Calculated properties

r²SCAN+rVV10 gives germanium(II) selenide (GeSe) (Cmcm) a ρ of 4.80 g/cm^3, an energy above the lowest-energy combination of other phases of 30 meV/atom, an atomization energy per atom of 3.59 eV per atom and an electronic DOS g(EF) of 0.07 per eV per atom. As measured, GeSe (Pnma) has a cohesive energy of 642 kJ/mol (heats of formation). As measured, GeSe (orthorhombic, Pnma) has a density of 5.52 g/cm³.

r2SCAN predicts that silver metasilicate (Ag2SiO3) (P2_12_12_1) has a ρ of 6.01 g/cm^3, an energy above the lowest-energy combination of other phases of 13 meV/atom and an atomization energy per atom of 4.73 eV per atom. In experiments on Ag2SiO3 (P212121), the density is 6070 kg/m³ (orthorhombic).

r²SCAN+rVV10 predicts that defect chalcopyrite cadmium indium telluride has a ρ of 5.73 g/cm^3, an energy above the lowest-energy combination of other phases of -18 meV/atom and an atomization energy per atom of 2.85 eV per atom. As measured, it has a density of 5.9 g/cm³ (defect chalcopyrite).

r²SCAN+rVV10 gives AuSn5As4 (I4/mmm) a ρ of 7.78 g/cm^3, an energy above the lowest-energy combination of other phases of 18 meV/atom, an atomization energy per atom of 3.42 eV per atom and an electronic DOS g(EF) of 0.41 per eV per atom.

r2SCAN predicts that GaAl2P3 (Cc) has a ρ of 2.93 g/cm^3, an energy above the lowest-energy combination of other phases of 3 meV/atom and an atomization energy per atom of 4.04 eV per atom.

r2SCAN gives Ti3Cu4Al2 (P-3m1) a ρ of 5.99 g/cm^3, an energy above the lowest-energy combination of other phases of 27 meV/atom, an atomization energy per atom of 4.38 eV per atom and an electronic DOS g(EF) of 0.32 per eV per atom.

r2SCAN predicts that Ti3SnO8 (Immm) has a ρ of 4.98 g/cm^3, an energy above the lowest-energy combination of other phases of 37 meV/atom and an atomization energy per atom of 6.26 eV per atom.

r2SCAN gives Zr2RuGa3 (Cm) a ρ of 7.84 g/cm^3, an energy above the lowest-energy combination of other phases of 86 meV/atom, an atomization energy per atom of 4.95 eV per atom and an electronic DOS g(EF) of 0.49 per eV per atom.